amorphous indium gallium zinc oxide with an atomic ratio of In:Ga:Zn = 1:3:2, nearest metal to an H on metal at an O vacancy holding one H (charge -1; with two electrons trapped on metals) by LAK ΔSCF on r2SCAN geometries (remark: not checked against measurements; a learned potential made the glass; some sites may ionize in a larger cell; some sites include a lasting rearrangement of the glass; most sites are probably less stable than at charge +1) → 1σ spread of the Ga 2p core-level binding-energy shift over 15 sites where that atom is Ga 0.21 eV
amorphous Ga-Zn oxide (Ga:Zn = 5:1), nearest metal to an H on metal at an O vacancy holding one H (charge +1) by LAK ΔSCF on r2SCAN geometries (remark: not checked against measurements; a learned potential made the glass; some sites include a lasting rearrangement of the glass) → 1σ spread of the Ga 2p core-level binding-energy shift over 24 sites where that atom is Ga 0.30 eV
amorphous InGaZnO4 with a low mass density of 5.53 g cm⁻³, metal with a share of the trapped electrons at an O vacancy holding one H (charge -1; with two electrons trapped on metals) by HSE06 ΔSCF on r2SCAN geometries (remark: not checked against measurements; a learned potential made the glass; some sites may ionize in a larger cell; some sites include a lasting rearrangement of the glass; most sites are probably less stable than at charge +1) → 1σ spread of the Ga 2p core-level binding-energy shift over 5 sites where that atom is Ga 0.32 eV
amorphous indium gallium zinc oxide with an atomic ratio of In:Ga:Zn = 3:1:1, nearest metal to an H on metal at an O vacancy holding one H (charge +1) by LAK ΔSCF on r2SCAN geometries (remark: not checked against measurements; a learned potential made the glass; some sites include a lasting rearrangement of the glass) → 1σ spread of the Ga 2p core-level binding-energy shift over 8 sites where that atom is Ga 0.33 eV, 1σ spread of the In 3d core-level binding-energy shift over 10 sites where that atom is In 0.20 eV